Computed values

crystal	symmetry	case	method	result
InGa5Al2N8	#111	neutral Al vacancy (site 2 of 2), 32-atom cell	r²SCAN+rVV10	net spin magnetisation per cell 3 μB; largest local spin magnetic moment μ_spin 0.573 μB
YScAgCu	#99	neutral Ag-on-Y antisite, 32-atom cell	HSE06	electronic density of states near the Fermi level (within about 0.4 eV) 0.577 states/eV per atom
Ir2Te3	#60	-	PBEsol	average volume per atom 22 A^3/atom
YScN2	I41/amd	(001) surface, 13.9 Å film	MS2	calculated lowest direct bandgap 0.342 eV